When a Ga dangling bond (backed by two As and one O) with Mg in place of the Ga near the interface of Al2O3 on Ga-terminated GaAs(001) (0.7 Å deep in GaAs, from interface 1 at its cation-terminated top (001) face bordering Al$_2$O$_3$) is calculated with HSE (remark: one site in one model; the defect moves or rebonds away from this site; this method missed its lab check), the transition level above valence band of GaAs (+2/0) is 0.07 eV.